Simulation summary

- rhombohedral Ni₂As₂S₃Se₃ (R3), with the lattice vectors of Ni₂P₂S₃Se₃: LDA calculated band gap 0.00 eV
- WMo3Te8 (Pmm2), +2% biaxial strain in the (010) plane: PBE+rVV10L calculated band gap 0.54 eV